NiCoSi4 (R-3m, #166), Mn_Co defect, 1 of 4 replaced; PBEsol; substitution energy: 1.2 eV
wurtzite InN (P63mc), Si substituting for N, under -1.5% of biaxial strain in the (0001) plane, 1 in 18; LDA (remark: doubtful: it includes the strain energy of another functional's geometry); substitution energy: 3.8 eV
BiPbAu4 (I-4m2, #119), Sb_Bi defect, 1-in-4 doping, with -0.8% equibiaxial strain parallel to (001); PET-OMat-S (machine-learned potential); substitution energy: 0.3 eV
Cd3Pd (Pm-3m, #221), Cu_Pd defect, 1 of 8 replaced; PBEsol; substitution energy: 1.2 eV
TiSiC2 (R3m, #160), Sc_Ti defect, 1 in every 16, with -1% equibiaxial strain parallel to (0001) in the ordered crystal's frame; MACE-MPA-0 (machine-learned potential); substitution energy: 0.4 eV
MnMg (Pm-3m, #221), Zn_Mn defect, 1 of 16 replaced; PBEsol; substitution energy: -0.7 eV
BiSbSe3, Mg_Bi defect in a sheet, 1 of 4 replaced; LAK (remark: doubtful: it includes the strain energy of another functional's geometry); substitution energy: -1.3 eV
CdCr2Se4 (I41/amd), Pb substituting for Cr, 1 in 8; LDA (remark: doubtful: it includes the strain energy of another functional's geometry); substitution energy: 0.7 eV
Sn2S3Se (Ima2, #46), As_Se defect, 1 of 4 replaced; PBE (remark: doubtful); substitution energy: 1.6 eV
Ti2HfN3 (I4/mmm, #139), O_N defect (next to 4 Hf and 2 Ti), 1 of 15 replaced; SevenNet-0 (machine-learned potential); substitution energy: -1.4 eV
Sn3S2Se4 (P-3m1), Cl substituting for Se (site 1 of 2), 1 in 16; r2SCAN+D3(BJ); substitution energy: -0.6 eV
Ru4NbTaTi2 (P4/mmm, #123), Bi_Ta defect, 1 of 4 replaced; PBEsol; substitution energy: 1.8 eV
Al5PAs2Sb2 (P1), Si substituting for As (site 1 of 2), 1 in 6; PBE (remark: doubtful); substitution energy: 1.7 eV
Zr2HfGeO8 (Pm, #6), Sc_Zr defect (site 1 of 2), 1 of 4 replaced; PBEsol; substitution energy: 2.7 eV
SnGe3Si8 (P3m1, #156), Sb_Si defect (site 5 of 8), 1 of 24 replaced; PET-MAD-S 1.6 (machine-learned potential); substitution energy: 0.6 eV
Hf2LaKO6 (I-42m, #121), Sc_La defect, 1 of 4 replaced; PBE (remark: doubtful: it includes the strain energy of another functional's geometry); substitution energy: 1.0 eV
MoWS4 (P-6m2, #187), Ta_W defect, 1 of 4 replaced; r2SCAN+D3(BJ); substitution energy: -0.8 eV
ScLa3Ge3 (P-6m2, #187), Mg_Sc defect, 1 of 4 replaced; PBE; substitution energy: -0.1 eV
Ta3Sn (Pm-3n), Ti substituting for Ta, 1 in 24; PBE; substitution energy: -0.3 eV
rock-salt TiN (Fm-3m, #225), C_N defect, 1 of 16 replaced; SevenNet-0 (machine-learned potential); substitution energy: 1.6 eV
Be4Ca2As3P (P1, #1), Te_As defect (site 2 of 3), 1 of 15 replaced; MS2 (remark: doubtful: it includes the strain energy of another functional's geometry); substitution energy: 1.1 eV
Mo3B2 (P4/mbm, #127), P_B defect, 1 of 12 replaced; PET-OMat-S (machine-learned potential); substitution energy: 0.6 eV
RuO2 (P42/mnm), Cl substituting for O, 1 in 16; LDA (remark: doubtful: it includes the strain energy of another functional's geometry); substitution energy: 2.6 eV
ZrHf2Se5Te (P3m1, #156), Sb_Te defect, 1 of 4 replaced; rev-vdW-DF2 (remark: doubtful: it includes the strain energy of another functional's geometry); substitution energy: 1.3 eV